Calculations on the gas-phase dissociative ionization e⁻ + WPhCl5 → WCl5⁺ + Ph + 2 e⁻ with PBE0-D3(BJ)//ωB97X-D3(BJ) (remark: not checked against measurements) yield a thermodynamic threshold (T = 0 K) of 10.00 eV.
With r²SCAN + a Boltzmann size-effect model, we obtain for Os2Al3 (space group I4/mmm, #139) (J ⟂ [1-10] within the (111) surface plane, single crystal, Fuchs-Sondheimer-type diffuse surfaces with p = 0) (remark: not checked against measurements; its bulk resistivity comes from a calculation that missed its lab check) a thin-film resistivity at 295 K and 5 nm thickness of 84.0 μΩ·cm, a thin-film resistivity at 295 K and 10 nm thickness of 62.6 μΩ·cm and a thin-film resistivity at 295 K and 20 nm thickness of 51.3 μΩ·cm.
Calculations on Nb grown pseudomorphically on Pd(111) with rev-vdW-DF2 (remark: the same calculation in r2SCAN+rVV10 missed its lab check on wetting) yield an energy per atom to add ML 1, referenced to strain-free bulk metal (negative if wetting) of 0.18 eV, a per-atom energy of added monolayer 2 with the unstrained bulk metal as zero of 0.07 eV, a per-atom energy of added monolayer 3 with the unstrained bulk metal as zero of 0.26 eV, a change in surface energy on adding the first monolayer, relative to the bulk metal of 0.42 J/m2 and an energy cost per atom of placing the first monolayer in the second layer, with the substrate's top layer above it of -1.05 eV.
With r²SCAN-D4//ωB97X-D3(BJ), we obtain for gaseous Rh(EtCp)(C2H4) (name: (ethylcyclopentadienyl)(ethylene)rhodium) (remark: not checked against measurements) an IP_vert of 6.63 eV, a first adiabatic ionization energy of 6.39 eV, a vertical electron affinity (VEA) of 0.62 eV, an electron affinity E(optimized neutral) − E(optimized anion) of 1.00 eV and a vertical detachment energy of the anion of 1.41 eV.
Calculations on an O atom (bonded to 2 In and 2 Zn; 2.50 Å from the defect) at an O vacancy holding one H (charge +1; as H on metal; the missing O was bonded to 1 In and 3 Zn; nearest metals Zn at 1.9 Å, In at 1.9 Å, Zn at 2.0 Å, Zn at 3.1 Å and Zn at 3.2 Å) in amorphous InGaZnO4 of low density (4.75 g/cm³) with LAK on r²SCAN geometries (remark: such values missed their lab check; a learned potential made the glass) yield a ¹⁷O QCC (C_Q) of -2.18 MHz.
With r²SCAN-D4/SMD//B3LYP-D4, we obtain for Si–H oxidation in Si(GeH3)(SiH3)2–H (SiGe model cluster) by HO2⁻(aq) (with 3 extra explicit solvent waters and 1 molar etchant, an alternative (concerted oxidation) to the lowest-lying pathway found) (remark: this method missed its lab check) an effective activation Gibbs energy at 25 °C (maximum rise above the lowest preceding minimum, reactants included) of 47.9 kJ mol⁻¹.
Calculations on gaseous CClBrI (name: bromochloroiodomethyl radical) with r²SCAN-D4//ωB97X-D3(BJ) yield a first adiabatic ionization energy of 7.72 eV.
Calculations on an In atom (neighbours O at 2.08, 2.10, 2.20, 2.21, 2.24 and 2.35 Å; nearest metal In at 3.15 Å; 4.95 Å from the defect) at an O vacancy (charge +1; the missing O was bonded to 3 Ga; nearest metals Ga at 1.9 Å, Ga at 2.2 Å, Ga at 2.2 Å, Ga at 3.3 Å and In at 3.3 Å) in amorphous In-Ga oxide (In:Ga = 1:1) with r2SCAN (remark: not checked against measurements; a learned potential made the glass; it may ionize in a larger cell; this method's Ga and In couplings were 30 to 70% too small in two measured radicals; the isotropic part lacks core polarization; this form is never the stable one in HSE06) yield an isotropic hyperfine interaction with the indium-115 nucleus of 144 MHz, a smallest-magnitude principal value of the ¹¹⁵In hyperfine tensor of 140 MHz, a ¹¹⁵In A-tensor principal value (middle by absolute value) of 141 MHz and a principal value of A(¹¹⁵In) with the largest magnitude of 150 MHz.
With PBE0-D3(BJ), we obtain for the gas-phase reaction Mo(O)HCl2 → MoOCl + HCl (remark: not checked against measurements) a reaction enthalpy change, ΔH_rxn (298 K) of 242.7 kJ mol⁻¹ and a reaction entropy at 298 K and 1 bar of 146 J/(mol K).
With rev-vdW-DF2, we obtain for the dissociation of adsorbed Ti(NH) into adsorbed TiN and H on N/Ti-terminated TiN(100) (remark: this method missed its lab check; the barrier may be too low, as DFT didn't follow the whole path) a forward activation barrier from the adsorbed reactant of 0.74 eV.
With r²SCAN+rVV10, we obtain for one Ne atom in amorphous hydrogenated carbon (a-C:H) containing 36 at.% hydrogen (C96H54 model) (static, min.-energy site, 1 cell, d(center–nearest atom) = 2.71 Å in pristine glass, min. contact d(Ne···H) = 2.72 Å) (remark: the glass is a bond-switching model) a highest harmonic eigenfrequency of the guest with the glass immobilised of 50 cm⁻¹ and a 2nd highest harmonic frequency of the guest (host atoms fixed) of 30 cm⁻¹.
Calculations on an O atom (bonded to 2 In and 2 Ga; 3.41 Å from the defect) at interstitial H (charge +1; as a hydroxyl; nearest metals Ga at 2.5 Å, Zn at 2.6 Å, In at 2.7 Å, In at 2.9 Å and In at 3.1 Å) in amorphous multicomponent oxide with In, Ga and Zn cations in a mole ratio of 3:1:1 with LAK on r²SCAN geometries (remark: such values missed their lab check; a learned potential made the glass) yield a ¹⁷O QCC (C_Q) of 1.19 MHz.
With HSE06 on r²SCAN geometries, we obtain for a single Cu impurity in porous organosilicate glass (SiCOH) with methyl groups numbering two-thirds of the Si atoms (in the 0 charge state, mean over the most stable site of each cell) (remark: not checked against measurements; the glass is a bond-switching model) an E_sol vs. isolated Cu atom of 0.00 eV.
Calculations on the reaction Cl* + H* → HCl(g) (recombinative desorption) at a threefold atom at the trench's edge and the dimer atom that it bears (Ga-Cl and As-H) on otherwise bare β2(2×4)-reconstructed GaAs(001) surface (2.55 nm² supercell) with ωB97M-V//r²SCAN+rVV10 (remark: r2SCAN+rVV10 missed its lab check on barriers) yield an activation energy barrier (Ea) of 1.56 eV, a ΔE‡_rev (adsorbed products) of 0.42 eV and an overall energy barrier including desorption (largest rise from any state to a later one) of 1.56 eV.
With optB86b-vdW, we obtain for the ML HfSe2/ML In2S3 vdW heterostructure (In2S3 in the polar α-In2Se3 phase) (1×1 on 1×1, polar layer lattice-matched by strain and polarized toward HfSe2, contact on its tetrahedral side) (remark: not checked against measurements) a theoretical band gap Eg of 0.25 eV.
With harmonic transition-state theory on r²SCAN+rVV10//rev-vdW-DF2, we obtain for MoO2Cl2* → MoO2Cl* + Cl* on Mo(110) precovered with 10.7 H/nm² (supercell area of 1.12 nm²) (remark: the same calculation in rev-vdW-DF2 missed its lab check on clean surfaces' barriers; the layer rearranges into a higher form than its reference, and a lower one may exist; it may split as it lands; may be too fast, as any rise to the separated fragments isn't counted) a 200 °C forward rate constant, log10(k/s⁻¹) of 8.0, a 300 °C forward rate constant, log10(k/s⁻¹) of 8.8 and a 400 °C forward rate constant, log10(k/s⁻¹) of 9.5.
Calculations on vacancy-compensated Zn-doped Pca2₁ Hf0.5Zr0.5O2, Zn on 9.38% of cation sites and vacancies on 4.69% of O sites (fully relaxed, single Zr15Hf14Zn3O61 SQS) with r2SCAN (remark: not checked against measurements) yield an a-axis lattice constant of 5.223 Å, a b-axis lattice parameter of 5.053 Å and a unit-cell parameter c of 5.088 Å.
With PBEsol on r²SCAN geometries, we obtain for Sb on Ta's site in amorphous TaN (mean over sites) (remark: not checked against measurements; a learned potential made the glass) an E_f of the substitutional defect relative to bulk Sb and bulk Ta of 4.12 eV.
With PBEsol ΔSCF on r²SCAN+rVV10 geometries, we obtain for a Zn atom (in C2H5Zn; bonded to C, and to 2 O of the surface) of the adsorbed product of the step O-H* + ZnEt2 → O-ZnEt* + C2H6 on TiO2(001) (anatase, hydroxylated, terminal OH at 4.7 nm⁻²) (adsorbed at a surface density of 0.78 × 10¹⁴ per cm²) (remark: not checked against measurements; the real surface's full reconstruction is left out; the product may have lower forms) a core-level Zn 2p3/2 binding-energy shift (relative to Zn bonded to 2 C in gaseous ZnEt2) of -1.05 eV.
With r²SCAN+rVV10 with PBEsol's Born charges and ε∞, we obtain for Ba-substituted perovskite SrTiO3 (4 Ba on Sr sites per 8 formula units) (one quasi-random cell, (001) film at +3% biaxial strain, space group Ama2, pseudocubic axes a ≤ b, single domain at 0 K and fixed strain) (remark: this method missed its lab check; for one orientation of the dopants; the cell is polar, so this may be a frozen ferroelectric's response; omits the quantum motion that keeps real SrTiO3 non-polar) a large-signal εr (E ⊥ film plane, ±1 MV/cm) of 65.7, an induced polarization along the film normal at E = 1 MV/cm of 5.73 μC/cm² and an energy-storage density W at 1 MV/cm normal to the film of 2.82 J/cm³.
Calculations on a Ga atom (bonded to 5 O at 1.92 to 1.97 Å) in amorphous In-Ga oxide (In:Ga = 2:1) (defect-free, quenched sample 1) with r²SCAN with semicore states (remark: such values missed their lab check; a learned potential made the glass) yield a nuclear quadrupole coupling constant C_Q of ⁷¹Ga of 23.4 MHz.
Calculations on SiH4 on hydroxylated wz-ZnO(0001) with 5.6 nm⁻² bridging OH (adsorbed as the whole molecule, 0.92 per square nanometre) with r²SCAN+rVV10 (remark: not checked against measurements; the slab has an unscreened polarization field; at best metastable, as a reacted form is lower in r2SCAN+rVV10; a bond of the surface opens) yield an energy of adsorption, negative when adsorption is favorable of -0.86 eV.
Calculations on an isolated Ru⁰–W⁰ atom pair (lowest state found, impact parameter b = 0, vs. Ecm) with scalar-relativistic r²SCAN (remark: not checked against measurements) yield a r_min at 300 eV of 0.941 Å, a r_min at 1000 eV of 0.717 Å and a r_min at 3000 eV of 0.528 Å.
Calculations on the second intermediate in the aqueous cleavage of the Si-H bond of Si(SiH3)(OH)2-H (a cluster model of silicon) by OH⁻ (3 further explicit waters, etchant at 1 mol/L, associative path; at this point: with the bond broken and a new group on the center) with B3LYP-D4/C-PCM yield a Si-H bond distance (bond to the leaving group) of 3.538 Å.